Compound & System & Theory & Remark & Site spin magnetisation (Voronoi-cell integration) [electrons] \\
\hline
Si & C_Si-Fᵢ associate, charge 0, spin 1/2, about Cs symmetry, nucleus: Si with 4 Si at 2.35 to 2.41 Å, 4.17 Å from the atom with the most spin, mean of 2 alike & DD-PBE0 on HSE06 geometries & this charge is never the stable one; probably depends on the cell's size & 0.005 \\